Formula; System; Theory; Remark; ²⁹Si isotropic hf coupling (A_xx + A_yy + A_zz)/3 [MHz]; Silicon-29 dipolar hyperfine coupling constant (A∥ − A_iso)/2 [MHz]
Si; Zn–Zn complex (ZnSi–ZnSi), charge -1, spin 1/2, about C2h symmetry, nucleus: Si with 1 Zn at 2.33 Å and 3 Si at 2.33 to 2.36 Å, 4.02 Å from the atom with the most spin, mean of 2 alike; PBEsol on HSE06 geometries; "probably depends on the cell's size; rough, as it's sensitive to the k-mesh; the isotropic part lacks core polarization"; 4.77; -0.79